rev-vdW-DF2 gives an antiparallel bilayer of PtSe2 in AbC AcB stacking (at -4% biaxial strain, sites lettered from the bottom, anions in capitals) (remark: not checked against measurements) a potential step (top vacuum minus bottom vacuum) of 73.5 mV, an interlayer shear mode frequency in the rigid-layer approximation of 16.4 cm^-1, a rigid-layer breathing mode frequency of 24.1 cm^-1 and an average electrostatic potential at the top-layer atoms relative to the bottom-layer atoms of 61.6 mV.
r2SCAN gives an O atom (bonded to 1 In, 1 Ga and 1 Zn; 3.40 Å from the defect) at interstitial H (charge -1; as a hydroxyl; nearest metals In at 2.6 Å, In at 2.7 Å, In at 2.9 Å, Ga at 3.1 Å and In at 3.3 Å) in amorphous InGaZnO4 of low density (5.53 g/cm³) (remark: such values missed their lab check; a learned potential made the glass; metals trap two of the electrons, and in HSE06 such forms are almost never as stable as charge +1) a ¹⁷O C_Q of -5.11 MHz and an electric field gradient asymmetry parameter of 0.78.
DD-PBE0 predicts that O_i defect in amorphous In-Ga-Zn oxide, cation ratio In:Ga:Zn = 2:1:1 (at a site where it rests at charge 0 as a peroxide ion, with O bonded to Zn at 2.06 Å, In at 2.18 Å, In at 2.40 Å, and O bonded to In at 2.16 Å, In at 2.19 Å, Zn at 2.28 Å) (remark: a learned potential made the glass; not checked against measurements, and a related check on crystals missed; a single hole may be bound too weakly; one site in one model) has an effective U of the defect of -0.62 eV.
HSE06 predicts that oxygen vacancy near the a-ZrO₂/a-SiO₂ interface (1.2 Å into the amorphous ZrO2 from interface 1, total charge +2, reaction: H in the O vacancy + H on a nearby anion → the vacancy + H2) (remark: one path at one site in one model; an end point may not be fully relaxed; more than one step, with one saddle converged; not checked against measurements) has an Ea (forward) of 0.58 eV and an Ea,rev of 1.16 eV.
LC-ωPBE-D3(BJ)/SMD//B3LYP-D4 gives the OH⁻-induced splitting of the Si–N bond of the water-solvated silicon nitride cluster Si(OH)₃-NH₂ (no further explicit waters, etchant at 1 mol/L, associative path) (remark: this method missed its lab check; the change with temperature is unreliable; with so few waters the separated reactants lie too high, so the etchant seems too reactive; ωB97M-V's Si-N barriers are far below those from measured etch rates) a log10 of the per-bond transition state theory rate in s⁻¹ at 80 °C in 1 M etchant of -0.4.
r2SCAN on r2SCAN+rVV10 geometries predicts that one H2 molecule in H-free amorphous silicon oxycarbide with 9 at.% C (Si₄₂C₁₀O₆₄ model) (at one cell's bottleneck, in a ring of 6 Si, 1 C and 5 O atoms, centred 1.72 Å from the nearest atom of the undisturbed glass, closest contact H to O 2.18 Å) (remark: not checked against measurements; the glass is a bond-switching model) has a permeation barrier (highest point on the lowest-barrier path through the glass, relative to the free gas) of 1.11 eV and an ETS − E_min for diffusion (TS: highest point of the easiest path through the glass, min: lowest-energy site) of 1.15 eV.
B2GP-PLYP-D3(BJ)//ωB97X-D3(BJ) predicts that the gas-phase dissociative ionization e⁻ + HfCpBr3 → HfBr3⁺ + Cp + 2 e⁻ (remark: not checked against measurements) has a thermodynamic threshold (T = 0 K) of 12.26 eV.
r2SCAN + T-matrix and Boltzmann transport predicts that Na on In's site in bixbyite In2O3 (Ia-3) (C2-symmetric In site, neutral, 1e20 defects/cm³) (remark: this method missed its lab check) has a lattice thermal conductivity κL at 300 K for a boundary mean free path of 20 nm of 3.27 W/(m K), a lattice thermal conductivity κL at 300 K for a boundary mean free path of 100 nm of 5.13 W/(m K) and a lattice thermal conductivity κL at 300 K for a boundary mean free path of 1000 nm of 8.37 W/(m K).
r2SCAN gives GaN (wurtzite), Sc content 8.33% of cation sites ((0001) film at +1% biaxial strain, one quasi-random Ga44Sc4N48 cell) (remark: not checked against measurements) a unit-cell dimension a of 3.245 angstrom and a c of 5.168 angstrom.
PBEsol on r2SCAN+rVV10 geometries predicts that a free-standing (110) film of 3 cation layers cut from non-polar orthorhombic (Pbcn) ZrO2 (indexed on a 5.0 × 5.6 × 5.2 Å cell, bare) (remark: not checked against measurements) has a relative energy of the parent bulk polymorph, referenced to bulk monoclinic P21/c of 159.5 meV per cation.
LAK on r2SCAN geometries predicts that an O atom (bonded to 1 In, 1 Ga and 2 Zn; 3.38 Å from the defect) at an O vacancy (charge 0; the missing O was bonded to 2 In and 1 Zn; nearest metals Zn at 1.7 Å, In at 1.9 Å, In at 2.1 Å, In at 3.3 Å and Zn at 3.5 Å) in In-Ga-Zn oxide (amorphous, 2:1:3 metal atomic ratio) (remark: such values missed their lab check; a learned potential made the glass; it may ionize in a larger cell) has a ¹⁷O C_Q of -1.51 MHz.
rev-vdW-DF2 gives the formation of CH* and adsorbed atomic carbon from CHC* on molybdenum (110) precovered with O at an areal density of 6.2 at./nm² (1.12 nm² cell) a d(C–C) at the saddle point for the bond being cleaved of 1.91 angstrom, a magnitude of the imaginary vibrational wavenumber at the saddle point, slab kept rigid of 400 cm^-1, a net Bader charge on the adsorbate in the activated complex of -1.66 e and a zero-point energy contribution to the forward activation barrier of -0.08 eV.
r2SCAN+rVV10 predicts that one Ar atom in a-Si:H with C_H = 10 at.% (simulation cell: H₁₂Si₁₀₈) (at one cell's bottleneck, in a ring of 16 Si atoms, centred 1.36 Å from the nearest atom of the undisturbed glass, closest contact Ar to H 2.23 Å, at the transition state) (remark: a learned potential made the glass) has a net atomic charge on Ar (Bader) of -0.05 e, a maximum atomic displacement of the glass of 0.94 angstrom and a ΔE_strain of the amorphous host of 1.09 eV.
rev-vdW-DF2 gives SiH₂I₂ adsorbed on Ru/Si-terminated CsCl-type RuSi(110) a ZPE change on adsorption of -0.06 eV, an adsorbate net charge from Bader charge analysis of 0.00 e, a work function change upon adsorption at one adsorbate per 0.97 nm² of -0.02 eV and an upper end of the adsorbate's harmonic vibrational spectrum of 1747 cm^-1.
r2SCAN on HSE06 geometries gives a vacancy of O next to a vacancy of Si in α-quartz SiO2 (P3221) (charge +1, spin 1/2, about C1 symmetry, nucleus: O with 2 Si at 1.71 to 1.72 Å, part of the defect, 2.93 Å from the atom with the most spin) (remark: this charge is never the stable one) a quadrupolar coupling constant χ of oxygen-17 of -7.75 MHz and an atomic spin population (Voronoi partitioning) of 0.010 electrons.
harmonic transition-state theory on rev-vdW-DF2 predicts that the reaction SiH3N(CH3)2* → N(CH3)2* + SiH3* on Si-terminated C54-TiSi2(111) (remark: this method missed its lab check on barriers; only an estimate, as no saddle converged) has a log10 of the forward rate coefficient in s⁻¹ at 200 °C of 8.8, a log10 of the forward rate coefficient in s⁻¹ at 300 °C of 9.5, a log10 of the forward rate coefficient in s⁻¹ at 400 °C of 9.9, a 300 °C reverse rate constant per site at unit coverages, log10(k/s⁻¹) of 9.1 and a log10 of the reactive sticking probability at 300 °C of -0.3.